PtNiCoFe (No. 25), m/n superlattice, m = 1, n = 1 by PET-OMat-S (machine-learned potential) → θD^el 393.2 K